According to optB88-vdW, a neutral nitrogen vacancy (V_N) (site 1 of 2) in beta-trisilicon tetranitride (space group #176) (28-atom cell, Si-rich) (remark: doubtful: it includes the strain energy of another functional's geometry) has an energy of formation of 3.72 eV. At the DFT-LDA level, a sheet of WMoO6 (space group Pm) (1 layer) (remark: doubtful) shows an electron affinity (EA) of 7.37 eV.